First-principles data

We ran PBEsol on rescaled r2SCAN geometries on a free-standing 0.47 nm thick (111) film of Al3Sc [Pm-3m] (2 atomic layers, 300 K, current along [1-21]) (remark: not checked against measurements) and found that its σ/σ_bulk (same constant τ) is 0.636.